Computed values

PdFeSb4 (space group P21/c) by optB88-vdW => near-Fermi-level density of states (DOS, window half-width ≈ 0.4 eV) 0.654 states/eV per atom
Au4HfSc (space group C2/m) by DFT-PBEsol => bulk modulus K 159 GPa
VMnRbBr6 (11-20) (space group P312), 6.7 Å thick film by DFT (r2SCAN) => conduction band minimum below the vacuum level 5.27 eV
ThLi2K2S4 (space group C2/m) by DFT (r2SCAN) => lattice parameter a 14.98 Å, unit cell dimension b 4.152 Å, c 7.534 Å
SrGd2O4 (space group Fd-3m), Y substituting for Sr, 1 in 4 by DFT (r2SCAN) (remark: doubtful: it includes the strain energy of another functional's geometry) => substitution energy 0.59 eV
half-Heusler PtTiGe, Y_{Ti} defect, on 1 of 8 sublattice sites by DFT (r2SCAN) (remark: doubtful: the moment doesn't fit the electron count, so bands are partly filled on this k-mesh) => net spin magnetic moment per cell 0.691 μ_B, largest atomic spin magnetic moment 0.086 μ_B
SnFeLaSrO6 (space group Pc) by hybrid DFT (HSE06) (remark: not the ground state) => theoretical maximum bandgap in the neighbourhood of the Fermi energy 3.262 eV, theoretical E_LUMO − E_HOMO 3.262 eV, largest atomic spin magnetic moment 4.179 μ_B
Ga2Ge2O7 (space group C2/m) by DFT (r2SCAN) => hole effective mass mh* harmonically averaged over directions 1.853 m_e
MnGaAl (space group Amm2) by hybrid DFT (HSE06) => near-Fermi-level density of states (DOS, window half-width ≈ 0.4 eV) 0.354 states/eV per atom, spin polarization near the Fermi level -20.03 %, largest atomic spin magnetic moment 3.789 μ_B
ordered Ta0.5Nb0.5C (space group R3m) by DFT (r2SCAN) => ΔEf -0.67 eV/atom
Zr6InAl (space group Pm-3), neutral Al vacancy, 32-atom cell by rMS-RPBEl => near-Fermi-level density of states (DOS, window half-width ≈ 0.4 eV) 1.149 states/eV per atom
Y2Hf3Zn2 (space group R3m) by r2SCAN+SOC => near-Fermi-level density of states (DOS, window half-width ≈ 0.4 eV) 0.653 states/eV per atom